Computed values

monoclinic Sr2CaMoO6 in P2_1/c by r²SCAN → mass per unit volume 4.90 g/cm3, decomposition energy (negative if stable) -23 meV per atom, cohesion energy 5.76 eV atom⁻¹
LiRaN in Pnma by r²SCAN+rVV10 → mass per unit volume 6.99 g/cm3, decomposition energy (negative if stable) 45 meV per atom, cohesion energy 3.12 eV atom⁻¹
cubic CuSb2 in Fm-3m by r²SCAN+rVV10 → mass per unit volume 7.34 g/cm3, decomposition energy (negative if stable) 199 meV per atom, cohesion energy 3.04 eV atom⁻¹, electronic density of states at the Fermi level N(EF) 0.43 per eV per atom
AlTiB2O6 in C2/c by r²SCAN+U → mass per unit volume 4.02 g/cm3, decomposition energy (negative if stable) 8 meV per atom
monoclinic Sc3AsSe2 in C2/c by r²SCAN → mass per unit volume 4.98 g/cm3, decomposition energy (negative if stable) 5 meV per atom, cohesion energy 5.11 eV atom⁻¹, electronic density of states at the Fermi level N(EF) 0.48 per eV per atom
orthorhombic CsTmCoS3 in Cmcm by r²SCAN+rVV10 → mass per unit volume 4.93 g/cm3, decomposition energy (negative if stable) -13 meV per atom
cubic PdAlGe in F-43m by r²SCAN → mass per unit volume 6.62 g/cm3, cohesion energy 4.31 eV atom⁻¹, electronic density of states at the Fermi level N(EF) 0.354 per eV per atom
tetragonal ordered Sn0.75Ge0.25O in P4mm by r²SCAN → mass per unit volume 6.04 g/cm3, decomposition energy (negative if stable) 118 meV per atom, cohesion energy 4.41 eV atom⁻¹
HfSi3 in Cmcm by r²SCAN → mass per unit volume 6.76 g/cm3, decomposition energy (negative if stable) 117 meV per atom, cohesion energy 5.40 eV atom⁻¹, electronic density of states at the Fermi level N(EF) 0.23 per eV per atom
rhombohedral SrLa2Si2S2 in R-3m by PBEsol → mass per unit volume 4.89 g/cm3, decomposition energy (negative if stable) -11 meV per atom, electronic density of states at the Fermi level N(EF) 0.26 per eV per atom
triclinic UWO6 in P1 by r²SCAN+U → mass per unit volume 7.11 g/cm3, decomposition energy (negative if stable) 48 meV per atom
orthorhombic CdGa4ON4 in Cmc2_1 by r²SCAN → mass per unit volume 6.33 g/cm3, decomposition energy (negative if stable) 32 meV per atom, cohesion energy 4.17 eV atom⁻¹
tetragonal ZnAl2SiAs4 in I-42m by r²SCAN → mass per unit volume 4.18 g/cm3, decomposition energy (negative if stable) 6 meV per atom, cohesion energy 3.55 eV atom⁻¹
rhombohedral HgGa2Se2 in R-3m by r²SCAN+rVV10 → mass per unit volume 6.28 g/cm3, decomposition energy (negative if stable) 49 meV per atom, cohesion energy 2.93 eV atom⁻¹
orthorhombic Sc3As2S in Immm by PBEsol → mass per unit volume 4.64 g/cm3, electronic density of states at the Fermi level N(EF) 0.28 per eV per atom
tetragonal CaCu2Sn2Te4 in I-4m2 by r²SCAN+rVV10 → mass per unit volume 5.97 g/cm3, decomposition energy (negative if stable) 51 meV per atom, cohesion energy 3.55 eV atom⁻¹